Simulation summary

gaseous ZrCl3(hfac)⁺, doublet, cation of: trichloro(hexafluoroacetylacetonato)zirconium; ωB97X-D3(BJ); zero-point energy: 1.955 eV
gaseous Zr(NMe2)3(SMe), name: tris(dimethylamido)(methanethiolato)zirconium; ωB97X-D3(BJ); zero-point energy: 7.758 eV
gaseous Ti(GeH3)(NMe2)3⁺, doublet, cation of: tris(dimethylamido)(germyl)titanium; ωB97X-D3(BJ); zero-point energy: 7.438 eV
gaseous Cr(CO)4(NH3)⁻, doublet, anion of: amminetetracarbonylchromium; ωB97X-D3(BJ); zero-point energy: 1.930 eV